Calculated properties

PBEsol run on NiAg2Al5 in R3m finished: cell parameter a = 2.841 angstrom, unit-cell edge length c = 52.77 angstrom, theoretical density = 5.529 g cm⁻³, mean nearest-neighbour (NN) spacing = 2.682 angstrom, closest atom–atom distance = 2.395 angstrom
r2SCAN run on trigonal NbS in P3m1, No. 156, Zr at the Nb position, on 1 of 18 sublattice sites finished: cell parameter a = 3.309 angstrom, unit-cell edge length c = 3.321 angstrom, average of the 6 shortest interatomic distances from the doping site = 2.560 angstrom, lattice volume change on a per-atom basis = 0.770 %